Within DFT-LDA, a (1 0 0)-oriented surface of LaFe2Si2 [I4/mmm, No. 139] (8.1 Å film) (remark: doubtful: it includes the strain energy of another functional's geometry) is found to have a surface energy γ of 2.3 J m-2.

A (1 0 0)-oriented surface of FeB-type TiSi (12.9 Å film) was studied in GGA-PBEsol, where its surface energy γ equals 2.6 J m-2.

Within GGA-PBEsol, a (1 1 0)-oriented surface of zinc-blende HgTe (7.1 Å film) (remark: doubtful: it includes the strain energy of another functional's geometry) is found to have a surface energy γ of 0.2 J m-2.

The (001) surface of PdSbTe [P213] (10.0 Å film) was studied in DFT-LDA (remark: doubtful: it includes the strain energy of another functional's geometry), where its surface energy γ equals 0.7 J m-2.

Within GGA-PBEsol, a (1 1 0)-oriented surface of Mn [Fm-3m, No. 225] (5.0 Å film) (remark: doubtful: it includes the strain energy of another functional's geometry) is found to have a surface energy γ of 3.5 J m-2.

Within PET-MAD-S 1.6+D3(BJ) (machine-learned potential), a (0 0 1)-oriented surface of B1 ScN (20.3 Å film) is found to have a surface energy γ of 1.8 J m-2.

Within EAM (force field), a (0 1 0)-oriented surface of Fe4Ni [Fmmm, No. 69] (7.8 Å film) is found to have a surface energy γ of 1.6 J m-2.

A (11-20)-oriented surface of WC-type NbN (8.8 Å film) was studied in PET-OMAD-S (machine-learned potential), where its surface energy γ equals 2.8 J m-2.

A (1 0 0)-oriented surface of Co2NiSi6 [Immm, No. 71] (7.6 Å film) was studied in BLYP (remark: doubtful: it includes the strain energy of another functional's geometry), where its surface energy γ equals 1.0 J m-2.

Within GGA-PBEsol, a (1 1 0)-oriented surface of MnCoAl2 [P4/mmm, No. 123] (5.9 Å film) is found to have a surface energy γ of 2.3 J m-2.

Within GGA-PBEsol, a (1 0 0)-oriented surface of Ni3Sn [Pmmn, No. 59] (4.2 Å film) is found to have a surface energy γ of 1.6 J m-2.

The (010) surface of GaAlS3 [Cc] (9.6 Å film) was studied in GGA-PBEsol, where its surface energy γ equals 0.5 J m-2.

Within BLYP, the (001) surface of PdNi5Al6 [C2/m] (6.1 Å film) (remark: doubtful: it includes the strain energy of another functional's geometry) is found to have a surface energy γ of 1.1 J m-2.

Within GGA-PBE, a (0 1 0)-oriented surface of ferroelectric orthorhombic HfO2 (5.1 Å film) is found to have a surface energy γ of 1.6 J m-2.

A (1 0 0)-oriented surface of Ag2In5 [C2/m, No. 12] (5.0 Å film) was studied in r2SCAN meta-GGA, where its surface energy γ equals 0.5 J m-2.

Within PET-OMAD-S (machine-learned potential), the (11-20) surface of Ga2NP [P3m1] (7.1 Å film) is found to have a surface energy γ of 0.5 J m-2.

A (1 0 0)-oriented surface of In3GaTe4 [I-42m, No. 121] (12.4 Å film) was studied in SevenNet-l3i5 (machine-learned potential), where its surface energy γ equals 0.1 J m-2.

Within SevenNet-l3i5 (machine-learned potential), a (1 0 0)-oriented surface of IrCo4 [C2/m, No. 12] (3.6 Å film) is found to have a surface energy γ of 2.4 J m-2.

A (0 1 0)-oriented surface of Nb2TiC3 [Immm, No. 71] (6.7 Å film) was studied in PET-OMat-S (machine-learned potential), where its surface energy γ equals 1.3 J m-2.

The (11-20) surface of PbSnSe2 [R-3m] (6.4 Å film) was studied in PET-OMat-S (machine-learned potential), where its surface energy γ equals 0.5 J m-2.

In the lab, CdO (Fm-3m) shows a mean surface energy of 0.5 J/m² (rough surface enthalpy from heat of dissolution of powder, heat of solution calorimetry). A (1 1 0)-oriented surface of monteponite (CdO) (8.5 Å film) was studied in GGA-PBEsol (remark: doubtful: it includes the strain energy of another functional's geometry), where its surface energy γ equals 1.4 J m-2.

The (11-20) surface of L11 NiCu [R-3m] (7.4 Å film) was studied in CHGNet 0.3.0 (machine-learned potential), where its surface energy γ equals 1.6 J m-2.

A (10-11)-oriented surface of Al3Ni2 [R-3m, No. 166] (7.1 Å film) was studied in PET-OMat-S (machine-learned potential), where its surface energy γ equals 1.4 J m-2.

Within GGA-PBE, a (11-20)-oriented surface of Hg2SeTe [R3m, No. 160] (4.6 Å film) is found to have a surface energy γ of 0.1 J m-2.